Computed values

According to transition-state theory on r²SCAN+rVV10, the reaction O-H* + Hf(NEtMe)4 → O-Hf(NEtMe)3* + HNEtMe (Hf(NEtMe)4 = tetrakis(ethylmethylamido)hafnium) at a full inhibitor layer of (dimethylamino)trimethylsilane (bound by SiMe3(NMe2) + H* → SiC3H9* + C2H7N; 2.8 per nm²), less one molecule per cell, on a-SiO2 slab with 4.1 surface OH per nm² (1.45 nm² supercell, gas pressure 10 Pa) (remark: not checked against measurements; from a constrained structure, not a true saddle; one patch of a glass that a learned potential made; the slab has a lower form; with estimated vibrations) has an Arrhenius activation energy at 250 °C, relative to the adsorbed state of 0.33 eV, a log10 of the pre-exponential factor for the reaction from the adsorbed state in s⁻¹ at 250 °C of 8.7, a log10 of the forward rate constant from the adsorbed state (s⁻¹) at 250 °C of 5.5, a log10 kr (reverse reaction, kr in s⁻¹) at 250 °C of -0.9 and a base-10 logarithm of the reactive sticking coefficient, 250 °C of -8.1.
According to HSE06-D3(BJ)//r²SCAN+rVV10, the reaction C6H11O* + H* → C6H12O at a full inhibitor layer of 3-hexyne (bound by hexyne + H* → C6H11*; 2.5 per nm²) on a-HfO2 slab with 6.7 surface OH per nm² (1.19 nm² of surface per supercell) (remark: r2SCAN+rVV10 missed its lab check on layers' densities and losses; one patch of a glass that a learned potential made) has an activation energy Ea of 0.67 eV, a ΔE_rxn (adsorbed products) of 0.48 eV, a ΔE_rxn to the separated products of 1.82 eV and a reaction energy for desorption of the gaseous product of 1.34 eV.
At the GGA-PBEsol level, (Sb + N)-doped rutile TiO2 (8-f.u. cell, 1 Ti replaced with Sb, 1 O replaced with N) (most stable configuration found, fully relaxed cell, orthorhombic Imm2, parent rutile axes with a ≤ b) (remark: not checked against measurements; functionals disagree on how polar it is; undoped rutile TiO2 comes out much too soft; includes local shifts around the defects) shows a polar displacement parallel to a averaged over titanium sites of 0.014 Å, a b component of the average Ti polar displacement of 0.014 Å and an average polar displacement of Ti along c of 0.000 Å.
According to harmonic transition-state theory on optB88-vdW//rev-vdW-DF2, the surface reaction CHCHC_ads → CCHC_ads + H_ads on Rh(111) with 4.0 × 10¹⁴ cm⁻² of preadsorbed I (slab area 1.01 × 10⁻¹⁴ cm² per cell) (remark: the same calculation in rev-vdW-DF2 missed its lab check on clean surfaces' barriers) has a log10(kf/s⁻¹) at 200 °C of 4.5, a log10(kf/s⁻¹) at 300 °C of 6.0, a log10(kf/s⁻¹) at 400 °C of 7.1 and a log10 of the backward rate constant in site⁻¹ s⁻¹ at 300 °C and unit coverages of 9.0.
At the ωB97M-V//ωB97X-D3(BJ) level, the gas-phase ion-pair formation e⁻ + SbH(NHMe)2 → SbH(NHMe)⁻ + NHMe⁺ (rearranged) + e⁻ (remark: not checked against measurements) shows a 0 K thermochemical limit for the reaction of 7.27 eV.
According to transition-state theory on r²SCAN+rVV10, the Ru monomer on W(110) with a quarter of the first-layer atoms replaced by Ni (remark: not checked against measurements; the added element's arrangement is assumed) has a single-path hopping rate in the most favourable direction at 25 °C of 0.00056 s⁻¹, a single-path hopping rate in the most favourable direction at 100 °C of 0.76 s⁻¹, a single-path hopping rate in the most favourable direction at 250 °C of 2900 s⁻¹ and a single-path hopping rate in the most favourable direction at 400 °C of 280000 s⁻¹.
At the RPBE//rev-vdW-DF2 level, the reaction Ni(iPr-dad)2(g) + 2 SiH3N(CH3)2(g) → NiSi2(s) + 4 CH3C(CH2)NH2(g) + 2 CH3NCH2(g) + 2 C2H4(g) + 2 H2(g) (iPr-dad: 1,4-diisopropyl-1,4-diazabutadiene) (remark: this method missed its lab check, putting depositions too far uphill) shows an electronic energy change of the reaction, ΔE of 1.36 eV, a reaction Gibbs energy at 200 °C with all gaseous species at partial pressures of 1 bar of -4.45 eV, a reaction Gibbs energy at 300 °C with all gaseous species at partial pressures of 1 bar of -5.58 eV and a reaction Gibbs energy at 400 °C with all gaseous species at partial pressures of 1 bar of -6.70 eV.
At the HSE06 on r²SCAN geometries level, an O atom (bonded to 1 In and 2 Zn; 2.67 Å from the defect) at an O vacancy holding two H (charge +2; as one H on metal and a hydroxyl; the missing O was bonded to 2 In and 2 Zn; nearest metals In at 2.0 Å, Zn at 2.5 Å, In at 2.8 Å, Zn at 3.1 Å and Zn at 3.5 Å) in amorphous In-Ga-Zn oxide (In:Ga:Zn = 1:1:2) (remark: such values missed their lab check; a learned potential made the glass) shows a NQCC C_Q for ¹⁷O of 5.28 MHz.
According to a collision-limit estimate on r²SCAN-D4//PBE0-D3(BJ), the gas-phase reaction WCl2(NH2)4 → WCl(NH2)4 + Cl (remark: not checked against measurements) has a common logarithm of an upper bound on the high-pressure-limit rate constant in s⁻¹ at 200 °C of -11.4, a common logarithm of an upper bound on the high-pressure-limit rate constant in s⁻¹ at 300 °C of -6.3 and a common logarithm of an upper bound on the high-pressure-limit rate constant in s⁻¹ at 400 °C of -2.8.
At the r²SCAN+rVV10 level, HBr/In2O3(111) (bixbyite phase, coverage 6.8 nm⁻², clean starting surface) (periodic surface cell, 1.78 nm² in area) (remark: a rebuilt layer, which a real surface needn't reach) shows a mean net atomic charge (Bader) of added Br with 1 In neighbours of -0.54 e and a mean Br-In bond distance for added Br coordinated to 1 In of 2.509 Å.
According to transition-state theory on r²SCAN+rVV10, one HF molecule in carbon-doped oxide (SiCOH) with two CH3 for every three Si (amorphous Si27C18O45H54 model) (remark: not checked against measurements; the glass is a bond-switching model; may hold only below about 10^3 Pa; uncertain by an order of magnitude or more; a real film may be far more permeable; in some cells what the saddle joins is unconfirmed, or a lower path may be missing, or the top is approximate, as no saddle converged, or the gas only turns or shifts at the saddle, or one of the path's saddles is unconfirmed, so the barrier may be too low) has a decadic logarithm of the gas permeability coefficient in mol/(m s Pa), low-concentration limit, 25 °C, median of 5 model cells of -10.1.
According to TASK on r²SCAN+rVV10 geometries, a short-circuited IrAl/BaTiO3/IrAl (001) heterostructure with Ir-terminated IrAl and with BaTiO3 in the tetragonal P4mm phase (16 cation planes thick, ending in TiO2 below and BaO above, CsCl-type IrAl strained to fit the film, abrupt single-domain model, polarized away from the top interface) (remark: not checked against measurements; the electrode is strained by up to 6.2%; carriers spilled into the film in r2SCAN+rVV10, so barriers and fields reflect a pinned band edge, not the interface) has an Ez in the film (+z along the out-of-plane polarization) of 0.4 MV/cm.